First-principles data

Formula	Symmetry	Case	Theory	Remark	Result
BiPbRh	Ima2	(010) slab, 13.4 Å film	PBEsol	-	mean distance to the nearest neighbour 2.770 Å; distance between the film's outermost nuclei 12.47 Å; shortest distance between two atoms 2.676 Å
MnP	Pnma	(100) slab, 10.3 Å film	PBEsol	-	mean distance to the nearest neighbour 2.259 Å; distance between the film's outermost nuclei 9.566 Å; shortest distance between two atoms 2.248 Å
BaFe$_2$S$_3$	Cmcm	(110) slab, 6.8 Å film	PBE	doubtful	mean distance to the nearest neighbour 2.319 Å; distance between the film's outermost nuclei 5.441 Å; shortest distance between two atoms 2.148 Å
AlIn$_4$P$_3$Sb$_2$	Cm	(010) slab, 6.4 Å film	PBEsol	-	mean distance to the nearest neighbour 2.527 Å; distance between the film's outermost nuclei 5.240 Å; shortest distance between two atoms 2.328 Å
Se$_2$SnTe$_2$Zr	P2/m	2D form, 1 layer	PBE+D3(BJ)	-	mean distance to the nearest neighbour 2.791 Å; height between the outermost atoms 3.733 Å; lattice constant a 3.801 Å; lattice constant b 6.988 Å
scotlandite (O$_3$PbS)	-	(010) slab, 8.0 Å film	r2SCAN	-	mean distance to the nearest neighbour 1.728 Å; distance between the film's outermost nuclei 7.581 Å; shortest distance between two atoms 1.507 Å
CuPt-ordered AlInP$_2$	-	(11$\bar{2}$0) slab, 6.1 Å film	PBE	-	mean distance to the nearest neighbour 2.405 Å; distance between the film's outermost nuclei 4.654 Å; shortest distance between two atoms 2.342 Å
Ta2O5	Cmmm	(010) surface, 6.5 Å film	PBEsol	-	mean distance to the nearest neighbour 1.927 Å; distance between the film's outermost nuclei 4.521 Å; shortest distance between two atoms 1.879 Å
AgAl	P$\bar{6}$m2	(11$\bar{2}$0) slab, 7.4 Å film	PBE	-	mean distance to the nearest neighbour 2.708 Å; distance between the film's outermost nuclei 5.790 Å; shortest distance between two atoms 2.677 Å
HgZnSSe	P3m1	(11-20) surface, 8.0 Å film	PBEsol	-	mean distance to the nearest neighbour 2.382 Å; distance between the film's outermost nuclei 6.977 Å; shortest distance between two atoms 2.267 Å
C$_4$Cs$_4$CuRh	P$\bar{3}$m1	(11$\bar{2}$0) slab, 8.4 Å film	PBEsol	-	mean distance to the nearest neighbour 2.128 Å; distance between the film's outermost nuclei 6.998 Å; shortest distance between two atoms 1.275 Å
NV	P6$_3$mc	(11$\bar{2}$0) slab, 8.9 Å film	PBEsol	-	mean distance to the nearest neighbour 1.847 Å; distance between the film's outermost nuclei 7.596 Å; shortest distance between two atoms 1.821 Å